{"formula": "α-cristobalite SiO2(101) with 4.9 single silanols per nm²", "case": "surface O atom (bonded to H and Si, and to Hf of the adsorbate; 0.1 Å above the adsorbate-free surface's top heavy atom) beside the adsorbed product of the step O-Hf(NEtMe)2(OH)* + H2O → O-Hf(NEtMe)(OH)2* + HNEtMe (earlier: Hf(NEtMe)4 binds at O-H and loses NEtMe as HNEtMe, then H2O replaces the grafted group's NEtMe with OH, releasing HNEtMe), coverage 0.61 per nm²", "xc": "PBEsol ΔSCF on r2SCAN+rVV10 geometries", "remark": "its lab check passed, but had no case like this; the product may have lower forms", "core-level O 1s binding energy (from the vacuum level of the adsorbate-free surface, calibrated to one measured line) [eV]": 539.37, "core-level O 1s binding-energy shift (relative to the substrate's own line) [eV]": 1.43}